First-principles data

CaNPTi (R3m) by PET-OMAD-S (machine-learned potential) => volume per atom 14.4 A^3/atom